Task: estimate the RPBE + defect scattering theory result for substitutional La (LaAl) in aluminum [Fm-3m, #225].
Answer: residual resistivity per atomic percent in the dilute limit 5.37 μΩ cm per at.%

Task: estimate the r2SCAN+rVV10 result for the polar Pca2₁ phase of HfO2 with 6.25 cat.% La and 6.25 cat.% Ta (stress-free, one quasi-random Hf28La2Ta2O64 cell, lowest unconstrained path found for polarization reversal in 32 formula units) (remark: not checked against measurements; the saddle is unconfirmed).
Answer: ferroelectric switching barrier 36.7 meV per formula unit

Q: What does r2SCAN+rVV10//rev-vdW-DF2 give for the reaction Ni(acac)2* + H* → Ni(acac)* + Hacac* on Si-terminated NiSi2(111) (Hacac: acetylacetone (enol), acac: acetylacetonate) (remark: this method puts whole depositions too far uphill)?
A: The reaction energy relative to isolated adsorbed species, without coadsorbate interactions is -0.99 eV.

Task: estimate the DFT-PBEsol result for polar orthorhombic (Pca21) HfO2 with Gd on 6.25% of the cation sites and compensating vacancies on 1.56% of the O sites ((001) film at +3% biaxial strain, one quasi-random Hf30Gd2O63 cell) (remark: not checked against measurements).
Answer: one third of the trace of the static dielectric tensor at fixed strain 27.4, static relative permittivity ε_r along the film normal at constant strain 28.5, ⟨ε_∞⟩ 5.05, static dielectric tensor component ε_11 at fixed strain, with 1 along the long axis a 21.8, constant-strain static dielectric constant, b-axis component 32.0 and static k value along the polar c axis at fixed strain 28.5

Q: What does CCSD(T)//ωB97X-D3(BJ) give for the gas-phase electron-impact dissociative ionization CF2ClCF2Cl + e⁻ → F⁺ + CF2ClCFCl + 2e⁻ (parent molecule: 1,2-dichlorotetrafluoroethane)?
A: The 0 K thermochemical limit for the reaction is 22.26 eV.

Q: What does DFT-r2SCAN give for Cr_i diffusion in 2H-aluminum nitride (path: the lowest for long-range travel within one plane, charge +3) (remark: a rival form or path lies close; the supercell may bias an open shell's anisotropy; not checked against measurements)?
A: The biaxial strain sensitivity of the activation energy for migration, (001) plane, tension positive is -43 meV/%, the (∂E_m/∂ε)_min over orientations, uniaxial stress along [100], tension positive is -99 meV/% and the max. dE_m/dε over orientations (uniaxial stress ∥ [100], tensile ε > 0) is 33 meV/%.

Task: estimate the r2SCAN+rVV10 result for a freestanding Hf0.5Zr0.5O2 membrane with (001) faces and 4 cation layers, derived from the polar oIII polymorph (Pca2_1) (polar axis c, Hf and Zr in alternate planes, with 1 × (OH⁻ added on the positive face and H⁺ added on the negative face) per 26 Å² cell) (remark: not checked against measurements).
Answer: E_surf (mean of both faces, relative to the crystal and free H2O at 0 K) 1.46 J/m2, relative energy (references: bulk monoclinic P21/c and free H2O, 0 K) 640.1 meV per cation and energy of the parent bulk crystal relative to the bulk monoclinic (P21/c) phase 39.3 meV per cation

Q: What does transition-state theory on HSE06-D3(BJ)//r2SCAN+rVV10 give for the reaction O-H* + SiMe3(NMe2) → O-SiMe3* + HNMe2 (SiMe3(NMe2) = (dimethylamino)trimethylsilane) on hydroxylated hexagonal La2O3(0001), with 10.0 OH per nm² (1.20 nm² cell, gas at 10 Pa) (remark: r2SCAN+rVV10 missed its lab check on sticking probabilities; the slab has a lower form; the surface has many forms, and lower ones may exist)?
A: The Arrhenius activation energy of the reaction from the adsorbed state at 250 °C is 0.96 eV, the log10 of the rate constant from the adsorbed state in s⁻¹ at 250 °C is 1.5, the log10(k_rev/s⁻¹) at 250 °C is -9.0 and the log10 of the reaction probability per surface collision at 250 °C is -8.3.

Q: What does DFT-r2SCAN give for an O atom (neighbours Zn at 1.92 Å (which has 3 O), Zn at 1.94 Å (4 O), Zn at 1.97 Å (4 O), Zn at 2.04 Å (5 O); 2.49 Å from the defect) at interstitial H (charge 0; as H on metal; nearest metals Zn at 1.8 Å, Zn at 1.8 Å, Zn at 2.6 Å, Zn at 2.7 Å and Zn at 3.1 Å) in amorphous Ga-Zn oxide (Ga:Zn = 1:5) (remark: a learned potential made the glass; the structure isn't a minimum in HSE06; this form is never the stable one in HSE06)?
A: The s-orbital spin population in the atom's PAW sphere is 0.002 electrons and the p component of the local spin magnetization in the PAW sphere is 0.132 electrons.

Task: estimate the RPBE//rev-vdW-DF2 result for the surface reaction H2O_ads → OH_ads + H_ads on Ir(111) with 13.6 × 10¹⁴ cm⁻² of preadsorbed F (1.03 nm² cell) (remark: not checked against measurements).
Answer: reaction energy relative to isolated adsorbed species, without coadsorbate interactions 1.46 eV

Q: What does DFT-r2SCAN give for (Mg, Hf)-codoped AlN in the rocksalt structure (4.17% and 4.17% of cation sites, respectively) (stress-free, one quasi-random Al44Mg2Hf2N48 cell) (remark: not checked against measurements)?
A: The lattice parameter a is 4.082 angstrom.

Q: What does rev-vdW-DF2 give for the reaction CH3C(CH)CH3* → CH3C(C)CH3* + H* on W(110) (remark: this method missed its lab check)?
A: The forward barrier E_a,fwd, referenced to the adsorbed reactant is 0.34 eV.